Q: What does r²SCAN give for Mn diffusion along the coincidence interface of Cu(111) with Al-terminated wurtzite AlN(0001) (matched at 13:9 surface cells, rotated by 13.9°, AlN strained by -2.2% and -2.2%) (remark: this method missed its lab check; an idealized interface)?
A: The vacancy-mediated migration barrier of substitutional Mn on Cu sites along [-101], as an Mn–vacancy pair is 0.83 eV and the vacancy-mediated migration barrier of substitutional Mn on Cu sites along [1-21], as an Mn–vacancy pair is 0.83 eV.